We ran HSE06 hybrid DFT on a Te_{Si}-B_{Si} pair in diamond cubic Si (Fd-3m, no. 227) (charge 0, spin 1/2, about Cs symmetry, nucleus: Si with 4 Si at 2.35 to 2.36 Å, 5.78 Å from the atom with the most spin, mean of 4 alike) (remark: the cell is far too small for this state; sensitive to the k-mesh) and found that its spin-up minus spin-down electron count in the atom's Voronoi cell is 0.005 electrons, its site-projected net spin of s character (PAW sphere) is 0.002 electrons and its p contribution to the site's PAW-sphere spin magnetisation is 0.001 electrons.

We ran HSE06 hybrid DFT on Hg_{Si} in zincblende Si0.5Ge0.5 (an ordered alloy, charge -1, spin 1/2, about Cs symmetry, nucleus: Hg with 4 Ge at 2.50 to 2.63 Å, part of the defect, 2.63 Å from the atom with the most spin) (remark: sensitive to the k-mesh) and found that its spin-up minus spin-down electron count in the atom's Voronoi cell is 0.122 electrons, its site-projected net spin of s character (PAW sphere) is -0.004 electrons, its p contribution to the site's PAW-sphere spin magnetisation is 0.061 electrons and its atomic d spin population ρ_d (PAW sphere) is 0.018 electrons.

When Rh_{Si} in 4H-SiC (4H polytype, charge 0, spin 1/2, on the hexagonal site of Si, about Cs symmetry, nucleus: Si with 4 C at 1.84 to 1.89 Å, 3.12 Å from the atom with the most spin, mean of 2 alike) is calculated with r2SCAN on HSE06 geometries, the spin-up minus spin-down electron count in the atom's Voronoi cell is 0.010 electrons.

When a Ti_{Zr}-Si_{Zr} pair in monoclinic ZrO2 (P21/c, no. 14) (charge -1, spin 1/2, about C1 symmetry, nucleus: Zr with 7 O at 2.06 to 2.29 Å, 3.34 Å from the atom with the most spin) is calculated with r2SCAN on HSE06 geometries, the spin-up minus spin-down electron count in the atom's Voronoi cell is 0.006 electrons.

We ran DD-PBE0 on HSE06 geometries on Os_{Ti} in antiferrodistortive SrTiO3 (charge +3, spin 1/2, about C1 symmetry, nucleus: Os with 6 O at 1.82 to 1.89 Å, part of the defect and with the most spin) (remark: some of the distortion may be the host's own) and found that its spin-up minus spin-down electron count in the atom's Voronoi cell is 0.577 electrons.

We ran HSE06 hybrid DFT on a Sc_{Al}-Mg_{Al} pair in 2H-AlN (charge 0, spin 1/2, about Cs symmetry, nucleus: Sc with 4 N at 2.04 to 2.05 Å, part of the defect, 4.98 Å from the atom with the most spin) and found that its spin-up minus spin-down electron count in the atom's Voronoi cell is 0.006 electrons, its site-projected net spin of s character (PAW sphere) is 0.001 electrons, its p contribution to the site's PAW-sphere spin magnetisation is 0.002 electrons and its atomic d spin population ρ_d (PAW sphere) is 0.006 electrons.

When In_{C} in diamond (C) (charge +1, spin 1, about C3v symmetry, nucleus: C with 3 C at 1.48 to 1.50 Å and 1 In at 1.93 Å, with the most spin, mean of 3 alike) is calculated with r2SCAN on HSE06 geometries, the spin-up minus spin-down electron count in the atom's Voronoi cell is 0.318 electrons.

We ran DD-PBE0 on HSE06 geometries on a W_{Hf}-Ba_{Hf} pair in monoclinic HfO2 (P21/c, no. 14) (charge +1, spin 1/2, about C1 symmetry, nucleus: W with 7 O at 1.79 to 2.25 Å, part of the defect, 4.68 Å from the atom with the most spin) (remark: a lower, rearranged state exists) and found that its spin-up minus spin-down electron count in the atom's Voronoi cell is 0.000 electrons.

We ran r2SCAN on HSE06 geometries on Fe on Mg's site in MgO (Fm-3m) (charge +2, spin 2, about D4h symmetry, nucleus: Fe with 6 O at 1.90 to 2.09 Å, part of the defect and with the most spin) and found that its spin-up minus spin-down electron count in the atom's Voronoi cell is 3.447 electrons.

When a P_{In}-C_{P} pair in zincblende InP (charge 0, spin 1/2, about Cs symmetry, nucleus: In with 4 P at 2.56 to 2.57 Å, 6.57 Å from the atom with the most spin) is calculated with r2SCAN on HSE06 geometries, the spin-up minus spin-down electron count in the atom's Voronoi cell is 0.009 electrons.

When an Y_{Hf}-La_{Hf} pair in ordered Hf0.5Zr0.5O2 (Pc, no. 7) (polar orthorhombic phase, Hf and Zr in alternate (001) planes, charge -1, spin 1/2, about C1 symmetry, nucleus: Hf with 7 O at 2.05 to 2.19 Å, 3.12 Å from the atom with the most spin) is calculated with PBEsol on HSE06 geometries (remark: this charge is never the stable one), the spin-up minus spin-down electron count in the atom's Voronoi cell is -0.005 electrons.

When O on P's site next to Te on P's site in zinc-blende GaP (F-43m) (charge +1, spin 1/2, about C1 symmetry, nucleus: Te with 4 Ga at 2.63 to 2.67 Å, part of the defect, 4.43 Å from the atom with the most spin) is calculated with DD-PBE0 on HSE06 geometries (remark: this charge is never the stable one), the spin-up minus spin-down electron count in the atom's Voronoi cell is 0.011 electrons.

When Ir_{Si} in β-Si3N4 (charge 0, spin 1/2, about Cs symmetry, nucleus: Si with 4 N at 1.69 to 1.74 Å, 3.13 Å from the atom with the most spin, mean of 2 alike) is calculated with HSE06 hybrid DFT, the spin-up minus spin-down electron count in the atom's Voronoi cell is 0.012 electrons, the site-projected net spin of s character (PAW sphere) is 0.003 electrons, the p contribution to the site's PAW-sphere spin magnetisation is 0.004 electrons and the atomic d spin population ρ_d (PAW sphere) is 0.004 electrons.

We ran HSE06 hybrid DFT on Sn on La's site in hexagonal La2O3 (P-3m1) (charge 0, spin 1/2, about C3v symmetry, nucleus: La with 7 O at 2.38 to 2.76 Å, 5.33 Å from the atom with the most spin, mean of 3 alike) (remark: this charge is never the stable one) and found that its spin-up minus spin-down electron count in the atom's Voronoi cell is 0.000 electrons.

We ran PBEsol on HSE06 geometries on Tc_{Si} in low quartz (SiO2) (charge +1, spin 1, about C2 symmetry, nucleus: Si with 4 O at 1.59 to 1.66 Å, 3.23 Å from the atom with the most spin, mean of 2 alike) and found that its spin-up minus spin-down electron count in the atom's Voronoi cell is 0.009 electrons.

When a F_{O}-F_{O} pair in bixbyite Y2O3 (charge +1, spin 1/2, about C1 symmetry, nucleus: F with 4 Y at 2.29 to 2.42 Å, part of the defect, 2.42 Å from the atom with the most spin) is calculated with HSE06 hybrid DFT (remark: this charge is never the stable one), the spin-up minus spin-down electron count in the atom's Voronoi cell is 0.092 electrons, the site-projected net spin of s character (PAW sphere) is 0.002 electrons and the p contribution to the site's PAW-sphere spin magnetisation is 0.010 electrons.

When vanadium replacing Al in α-Al2O3 (charge +1, spin 1/2, about C1 symmetry, nucleus: Al with 6 O at 1.85 to 1.96 Å, 3.28 Å from the atom with the most spin) is calculated with PBEsol on HSE06 geometries, the spin-up minus spin-down electron count in the atom's Voronoi cell is 0.004 electrons.

We ran r2SCAN on HSE06 geometries on a V_{N}-Si_{B} pair in cubic BN (charge 0, spin 1, about C3v symmetry, nucleus: N with 4 B at 1.56 to 1.58 Å, 3.39 Å from the atom with the most spin, mean of 3 alike) and found that its spin-up minus spin-down electron count in the atom's Voronoi cell is 0.001 electrons.

When a Si_{Ga}-Mn_{Ga} pair in wurtzite GaN (charge +1, spin 2, about Cs symmetry, nucleus: Ga with 4 N at 1.94 to 1.95 Å, 3.2 Å from the atom with the most spin, mean of 2 alike) is calculated with HSE06 hybrid DFT, the spin-up minus spin-down electron count in the atom's Voronoi cell is 0.010 electrons, the site-projected net spin of s character (PAW sphere) is 0.004 electrons, the p contribution to the site's PAW-sphere spin magnetisation is 0.007 electrons and the atomic d spin population ρ_d (PAW sphere) is 0.001 electrons.

We ran HSE06 hybrid DFT on Ta_{i} in cubic GaAs (charge +1, spin 1, about C3v symmetry, nucleus: Ga with 4 As at 2.39 to 2.61 Å and 1 Ta at 2.52 Å, 2.52 Å from the atom with the most spin) and found that its spin-up minus spin-down electron count in the atom's Voronoi cell is 0.005 electrons, its site-projected net spin of s character (PAW sphere) is -0.016 electrons, its p contribution to the site's PAW-sphere spin magnetisation is -0.014 electrons and its atomic d spin population ρ_d (PAW sphere) is 0.010 electrons.

When Co on Si's site in Si2N2O (Cmc21) (charge 0, spin 5/2, about C1 symmetry, nucleus: Si with 1 O at 1.60 Å and 3 N at 1.72 to 1.73 Å, 3.21 Å from the atom with the most spin) is calculated with r2SCAN on HSE06 geometries, the spin-up minus spin-down electron count in the atom's Voronoi cell is 0.014 electrons.

When Pd_{Ti} in rutile TiO2 (charge -2, spin 1, about D2h symmetry, nucleus: Pd with 6 O at 2.10 to 2.16 Å, part of the defect and with the most spin) is calculated with HSE06 hybrid DFT, the spin-up minus spin-down electron count in the atom's Voronoi cell is 1.354 electrons, the p contribution to the site's PAW-sphere spin magnetisation is -0.003 electrons and the atomic d spin population ρ_d (PAW sphere) is 1.355 electrons.

We ran HSE06 hybrid DFT on Cd_{Sn} in rutile SnO2 (P42/mnm, no. 136) (charge -1, spin 1/2, about C2h symmetry, nucleus: Sn with 6 O at 1.99 to 2.08 Å, 2.04 Å from the atom with the most spin, mean of 2 alike) and found that its spin-up minus spin-down electron count in the atom's Voronoi cell is -0.003 electrons, its site-projected net spin of s character (PAW sphere) is -0.004 electrons, its p contribution to the site's PAW-sphere spin magnetisation is -0.002 electrons and its atomic d spin population ρ_d (PAW sphere) is 0.001 electrons.